DFT results

Within MACE-MPA-0 (machine-learned potential), Ge substituting for Si in NpCo2Si2 (I4/mmm) (1 in 10) (remark: not the ground state) is found to have an energy of substitution of 0.5 eV.
Within HSE06, Mo$_{Ta}$ in WC-type tantalum(III) nitride (1 in 18) is found to have an energy of substitution of 1.9 eV.
Hf$_{Nb}$ in NbS (niobium(II) sulfide) (P-3m1, no. 164) (1 in 18) was studied in SG4, where its energy of substitution equals -0.9 eV.
Within PBEsol, Au substituting for Ag (site 2 of 4) in AgAl (Fmm2) (1 in 12) (remark: doubtful: it relaxed to a cell whose proportions differ from the given one's by over 8%) is found to have an energy of substitution of -0.6 eV.
B$_{N}$ (site 3 of 3) in Ti$_6$CN$_5$ (P-3m1, no. 164) (1 in 20) was studied in HSE06, where its energy of substitution equals 2.3 eV.
Within HSE06, P$_{As}$ in BaCuAs (I4$_1$md, no. 109) (1 in 10) is found to have an energy of substitution of 0.2 eV.
Within TM, Ce substituting for La in LaAlWO6 (P312) (1 in 6) is found to have an energy of substitution of 0.4 eV.
Sc$_{Mo}$ in body-centered cubic molybdenum (1 in 32) was studied in r2SCAN+SOC (remark: doubtful), where its energy of substitution equals -0.2 eV.
Ta$_{Ti}$ in Hf$_2$Nb$_2$TiC$_5$ (R3m, no. 160) (1 in 4) was studied in rMS-RPBEl (remark: doubtful: it includes the strain energy of another functional's geometry), where its energy of substitution equals 0.3 eV.
W$_{Mo}$ (next to 8 Mo and 4 Ni) in Mo$_9$PtNiCu (P4mm, no. 99) (1 in 36) was studied in r²SCAN, where its energy of substitution equals 0.1 eV.
Ir$_{Pt}$ (next to 4 Ge, 3 Pd and 3 Pt) in PdPt$_2$NiGe$_2$ (P3m1, no. 156) (1 in 12) was studied in r2SCAN+SOC, where its energy of substitution equals 0.4 eV.
Ni$_{Pd}$ in BaPd$_2$Al$_9$ (P6/mmm, no. 191) (1 in 4) was studied in OFR2 (remark: doubtful: it includes the strain energy of another functional's geometry), where its energy of substitution equals 0.0 eV.